DFT-r2SCAN run on BaO6Sc2Sn (R3), at the lattice parameters of Sc2PbSnO6 finished: static k value = 14.9
SCAN run on O4SiTi (I-4m2) (remark: doubtful: it includes the strain energy of another functional's geometry) finished: formation energy per atom = -3.15 eV/atom
DFT-PBEsol run on Ge2V (I4/mmm) (remark: without LO-TO splitting) finished: highest Γ-point phonon frequency = 245 cm⁻¹
DD-r²SCANH run on ordered ScIn0.5Ga0.5O3 (P-3m1), external pressure of 3 GPa finished: calculated bandgap energy = 4.87 eV
rev-vdW-DF2 run on Sn3S2SeTe3 (R3) (remark: doubtful: it relaxed to a cell whose proportions differ from the given one's by over 8%) finished: lowest Γ-point phonon frequency excluding acoustic modes (imaginary reported as negative) = 53.44 cm⁻¹
BEEF-vdW run on Al5N2P3 (Imm2) (remark: doubtful: the gap is so narrow that the bands may be inverted) finished: directionally averaged hole effective mass (harmonic mean) = 0.467 m0
G0W0+BSE run on ZnSiN2 (I-42d) finished: RI at 589 nm (incl. excitons) = 2.263 [lab value: ZnSiN2 (Pna21): refractive index 2.18 (film, at 676.4 nm, in the basal plane, TM guided mode, assumed to be n_y)]
SG4 run on ordered Cd0.75Zn0.25S (P-43m), external pressure of 3 GPa finished: cell volume per atom = 22.3 Å³/atom
DFT (LDA) run on PbSe6Sn5 (C2/m) finished: formation energy per atom = -0.47 eV/atom
DFT-r2SCAN run on CsFI (I4/mmm), at the lattice parameters of CsBrF finished: calculated bandgap energy = 2.63 eV
DFT-PBEsol run on HgLi2SSe3Si (Cm) finished: lowest Γ-point phonon frequency excluding acoustic modes (imaginary reported as negative) = 40.38 cm⁻¹, ⟨ε∞⟩ = 6.660, static refractive index n(0) averaged over directions = 2.581
DFT-PBEsol run on ordered Hg0.4Mg0.6S (R3m) finished: cell volume per atom = 23.6 Å³/atom